At the r2SCAN+D3(BJ) level, iodine incorporated on the tellurium sublattice (I$_{Te}$) (site 2 of 6) in CsSiTe$_{3}$ in #9 (1 out of 24) shows a calculated gap between filled and empty levels of 0.567 eV.
According to vdW-DF-cx, neutral antisite lead on the sulfur sublattice (Pb$_{S}$) (site 2 of 3) in Pb$_{3}$SnS$_{4}$ in #25 (32-atom supercell) has a calculated gap between filled and empty levels of 0.000 eV.